[DFT-PBEsol] triclinic Ca1 O12 Sn3 Ti4 (P-1, triclinic): volumetric mass density = 4.63 g cm⁻³
[DFT-r2SCAN] Sc2TiGa (P-3m1): volumetric mass density = 4.37 g cm⁻³, signed distance to the hull of all other phases (positive above) = 52 meV/atom, E_coh = 4.25 eV per atom, DOS at E_F = 0.81 per eV per atom